DFT results

a-InGaZnO4 cooled at a rate of 3 × 10¹² K/s, O atom (neighbours Ga at 1.90 Å (which has 4 O), Ga at 2.06 Å (5 O), In at 2.17 Å (5 O), In at 2.27 Å (5 O); 3.26 Å from the defect) at an O vacancy (charge +2; the missing O was bonded to 1 In, 1 Ga and 2 Zn; nearest metals Zn at 2.1 Å, Zn at 2.2 Å, Ga at 2.2 Å, In at 2.3 Å and Ga at 2.9 Å) | DFT-r2SCAN (remark: not checked against measurements; a learned potential made the glass; without the cell's charged background, about 0.2 eV higher per unit of positive charge; with the core hole its sign may differ) | initial-state O 1s core-level binding energy shift relative to the O average in the defect-free film 0.55 eV | change in the atom's initial-state O 1s binding energy on introducing the defect 0.69 eV